Computed values

crystal & symmetry & case & functional & remark & result \\
\hline
cubic diamond (C) & - & substitutional Ir atom, total magnetic moment 0 μB for q = +1 and 1 μB for q = 0 & r2SCAN meta-GGA & such values missed their lab check & energy released on relaxing charge state +1 from the equilibrium geometry of charge state 0 to its own 0.30 eV; Huang–Rhys factor for lattice relaxation after the charge-state change 0 → +1, evaluated in charge state +1 9.9; effective vibrational energy ħΩ of the charge +1 state along the +1/0 configuration coordinate 30 meV; energy released on relaxing charge state 0 from the equilibrium geometry of charge state +1 to its own 0.25 eV; Huang–Rhys factor for lattice relaxation after the charge-state change +1 → 0, evaluated in charge state 0 9.0; effective vibrational energy ħΩ of the charge 0 state along the +1/0 configuration coordinate 28 meV \\
the aqueous equilibrium [Ni(C3H4N2)2(H2O)4]²⁺ + C3H4N2 ⇌ [Ni(C3H4N2)3(H2O)3]²⁺ + H2O & - & ligand, in any protonation state: imidazole & ωB97M-V/SMD//B3LYP-D4 with no outer waters & this method missed its lab check; the method's mean absolute error on like measurements is 9.3 log units & log K for binding at 25 °C 2.2; ΔG°_rxn(25 °C) -12.7 kJ/mol \\
Mg at the Ru(0001)/O-terminated α-quartz SiO₂(0001) coincidence interface & - & one solute per 0.82 nm² of interface, lattice-matched at 13:4 surface cells with a 13.9° twist, mismatch strain of -0.9% and -0.9% taken up by SiO₂ & r2SCAN meta-GGA & this method missed its lab check; an idealized interface, with no sites tried inside the SiO2; a lower, rearranged form isn't counted; the fracture surfaces are metastable; the bare oxygen-rich face may have a lower form & Rice-Wang strengthening energy per solute atom (positive = strengthening, negative = embrittling), solute remaining on the Ru surface 2.00 eV; ΔW_sep (solute on the Ru fracture surface) 0.39 J/m2 \\
Mo migration along the fcc Rh Σ11 (113)[1-10] symmetric tilt GB & - & - & RPBE & the same calculation in r2SCAN missed its lab check & activation energy Q for diffusion parallel to [1-10], incl. any defect formation 2.34 eV; activation energy Q for diffusion parallel to [33-2], incl. any defect formation 3.22 eV; minimum activation energy over directions, referenced to bulk diffusion -1.34 eV; effective boundary activation energy with segregation, Q_gb + E_seg, minus the bulk activation energy (lowest-Q direction) -1.35 eV \\
InF₃(01-12) slab & - & ligand transfer F* + Al(C2H5)3 → C2H5* + AlF(C2H5)2, which hands C2H5 to a top In atom (originally bonded to 6 F), surface area of 1.17 nm² per cell & ωB97M-V//r2SCAN+rVV10 & r2SCAN+rVV10 missed its lab check on barriers; a lower path may exist; a more strongly bound state lies off this path; the saddle may be that of another motion & overall activation energy with desorption included, taken as the largest climb from any state to a later one 1.67 eV \\
otherwise clean GaN(10-10), strained by +1.5% in its plane & - & reaction NH3(g) + CH3* → NH2* + CH4(g) (exchange with a surface group; the molecule's H atom bonds to the surface group's C atom, and the rest of the molecule stays on the surface) at a surface Ga atom, a neighbouring N bears H, 1.35 nm² cell & RPBE//r2SCAN+rVV10 & not checked against measurements & activation energy from the adsorbed state 1.59 eV; transition state energy with respect to the isolated reactants 0.63 eV; reverse barrier from the adsorbed products 0.37 eV \\
In_Hf point defect close to the interface of amorphous HfO₂ on amorphous InGaZnO₄ & - & site 1.5 Å deep on the a-HfO₂ side of interface 1, coordinated by 6 O, E_F = E_VBM(a-InGaZnO₄), μ_In from tetragonal In and μ_Hf from hcp Hf & HSE06 hybrid DFT & one site in one model; includes a wider rearrangement of the stack; not converged with the cell's size; a hybrid's energy for a metal is a doubtful reference; not checked against measurements & formation energy (q = +1) 5.61 eV \\
Co/Au(111) (single adatom, 1.5% biaxial tensile strain) & - & - & transition-state theory on r2SCAN+rVV10 & not checked against measurements; only a scale, as the barrier is under 3 kT & adatom hop rate per path along the easy diffusion direction at 250 °C 3.2e+11 s⁻¹; adatom hop rate per path along the easy diffusion direction at 400 °C 5.3e+11 s⁻¹ \\
solid Fe(C11H16N)2 & - & molecular crystal, space group P21212, 2 formula units per primitive cell & r2SCAN+rVV10//rev-vdW-DF2 & the same calculation in rev-vdW-DF2 missed its lab check on differences between like compounds; melting and decomposition are ignored & log10 vapour pressure (Pa) at 25 °C -7.0; log10 vapour pressure (Pa) at 150 °C 0.1; log10 vapour pressure (Pa) at 200 °C 1.8; log10 vapour pressure (Pa) at 250 °C 3.2; temperature for a sublimation pressure of 1 Torr 483 K \\
MoO₂Br₂* → MoO₂Br* + Br* on Mo(321) precovered with 10.8 H/nm² & - & in-plane cell area 1.11 nm² & rev-vdW-DF2 & this method missed its lab check on clean surfaces' barriers; the layer rearranges into a higher form than its reference, and a lower one may exist & transition-state energy relative to the gas-phase reactant -4.87 eV \\
amorphous In-Ga-O with In:Ga = 3:1 & - & O atom (bonded to 2 In and 1 Ga; 1.64 Å from the defect) at interstitial H (charge -1; as a hydroxyl; nearest metals Ga at 2.3 Å, Ga at 2.4 Å, In at 2.8 Å, In at 3.0 Å and In at 3.1 Å) & r2SCAN meta-GGA & such values missed their lab check; a learned potential made the glass; it may ionize in a larger cell; metals trap two of the electrons, and in HSE06 such forms are almost never as stable as charge +1 & C_Q(¹⁷O) 3.53 MHz; η_Q 0.77 \\
cubic Al & Fm-3m & Cu on one Al site paired with S displaced from the center of a second, vacant Al site, 108-site cell, d_pair = 3.11 Å, site-to-site distance 2.82 Å, no host neighbors in common, CN(S–Al) = 3 & PBEsol on rescaled r2SCAN geometries & the same calculation in r2SCAN missed its lab check on indium's pairs in Cu and Ag; may include binding to the vacancy beside S; may not be converged with the k-mesh & E_b (positive if bound) 0.013 eV \\